Formula; Symmetry; Method; Reflectance (λ = 450 nm) [%]; Reflectance (λ = 550 nm) [%]; Reflectance (λ = 633 nm) [%]; Reflectance (λ = 650 nm) [%]
intermetallic SrPt5; No. 191; r²SCAN; 61; 65; 62; 62
La2Zn7In; P-4m2; r²SCAN; 53; 54; 55; 54
intermetallic Ti5Al11; No. 99; r²SCAN; 54; 55; 55; 56
Mg2Pt2Ge (magnesium platinum germanide); No. 15; r²SCAN; 49; 53; 57; 57
ScAg6Al6; Immm; r²SCAN; 62; 62; 64; 64
Pt2AgAu9; P4/mmm; r²SCAN; 57; 58; 61; 63
Mg2Au6Ga; P42/mnm; r²SCAN; 69; 77; 81; 81
intermetallic Sc5TiPt6; No. 71; r²SCAN; 20; 53; 61; 62
intermetallic YCoGa4; No. 51; r²SCAN; 57; 56; 56; 57
Co4Au2Si7; C2/m; r²SCAN; 42; 44; 50; 50
Hg2TeS; I-42d; r²SCAN+rVV10; 32; 36; 35; 35
Po (polonium); No. 166; r²SCAN+rVV10; 98; 98; 98; 98
BaPd12B6 (barium palladium boride); No. 166; r²SCAN; 48; 53; 53; 52
BaCaSb4 (barium calcium antimonide); No. 6; r²SCAN+rVV10; 52; 49; 45; 45
intermetallic La6Ru2Ag; No. 12; r²SCAN; 55; 56; 55; 55
intermetallic CrPd3Pt4; No. 139; r²SCAN; 67; 72; 74; 73
CaLaCu; I4mm; r²SCAN+rVV10; 54; 60; 61; 61
intermetallic Sc5Zn2Bi; No. 140; r²SCAN; 39; 40; 47; 50
C1b MnPtSb; -; r²SCAN; 40; 34; 25; 24
intermetallic Sr2Ag4Zn3Sn; No. 115; r²SCAN; 74; 79; 79; 79
intermetallic La2Pd4CuZn3; No. 115; r²SCAN; 48; 52; 57; 59
La2Rh5As2; P4/mmm; r²SCAN; 45; 52; 57; 58
Ni7AlP2 (nickel aluminum phosphide); No. 139; r²SCAN; 54; 58; 61; 62
intermetallic Rh3PdAl4; No. 123; r²SCAN; 39; 48; 54; 55
Ca2Rh3PdGe4; P-4m2; r²SCAN; 47; 56; 68; 71
intermetallic ZrV2Al4; No. 139; r²SCAN; 47; 55; 51; 51
LaYMo2Si2C; No. 8; r²SCAN; 46; 51; 49; 49
Ti2Ni2Ir2GaAl; No. 115; r²SCAN; 52; 54; 53; 54
Mg2Pd5P (magnesium palladium phosphide); No. 55; r²SCAN; 56; 57; 59; 59
intermetallic Y3Au4Ga4; No. 71; r²SCAN; 45; 50; 55; 56
intermetallic Au4GaAl; No. 14; r²SCAN; 67; 67; 68; 69
intermetallic SrMgAu2Zn; No. 119; r²SCAN; 69; 66; 72; 75